| compound | space group | system | method | remark | result |
|---|---|---|---|---|---|
| Al (aluminum) | Fm-3m, #225 | N adatom on the (111) surface, unreconstructed, with the B step (close-packed, with a triangular microfacet), on the vicinal (332) surface with terraces 13.1 Å wide, one N per 8.5 Å of step, with N in the terrace's middle, in an hcp hollow, bonded to 3 Al of the terrace | PBEsol | converged only to about 0.04 eV | change in the work function from the clean surface's 0.04 eV |
| Hf on W's site in amorphous W2C | - | mean over sites | PBEsol on r²SCAN geometries | not checked against measurements; a learned potential made the glass; sites were chosen for an easy hop of the host's atom | binding energy to a neighbouring W vacancy (positive if they attract) 0.19 eV; barrier to hop into a neighbouring W vacancy 0.46 eV; activation energy of the vacancy hop relative to W's own (barrier difference less binding) -0.66 eV |
| tetragonal (P4mm) KNbO3(001) sandwiched between short-circuited Rh(001) electrodes | - | 16 cation planes thick, ending in NbO2 below and KO above, fcc Rh strained to fit the film, abrupt single-domain model, polarized toward the top interface, reached by spontaneous reversal from the opposite polarity | RPBE on r²SCAN+rVV10 geometries | the same calculation in HSE06 missed its lab check; a band edge is near the Fermi level in r2SCAN+rVV10, so carriers may spill into the film | electron barrier (interface that the polarization points away from) 0.12 eV; electron barrier (interface that the polarization points toward) -0.01 eV; hole barrier (interface that the polarization points away from) 1.53 eV; hole barrier (interface that the polarization points toward) 1.65 eV |
| the aqueous cleavage of the Si-N bond of SiF3-NHSiH3 (a cluster model of silicon nitride) by OH⁻ | - | 4 further explicit waters, etchant at 1 mol/L, associative path | ωB97M-V/SMD//B3LYP-D4 | this method missed its lab check; ωB97M-V's Si-N barriers are far below those from measured etch rates | gas-phase electronic part of the Gibbs energy barrier at 25 °C 98.0 kJ/mol; continuum solvation part of the Gibbs energy barrier at 25 °C -24.5 kJ/mol; zero-point part of the Gibbs energy barrier at 25 °C -13.6 kJ/mol; thermal enthalpy part of the Gibbs energy barrier at 25 °C -1.7 kJ/mol; entropic (-TΔS) part of the Gibbs energy barrier at 25 °C 1.7 kJ/mol |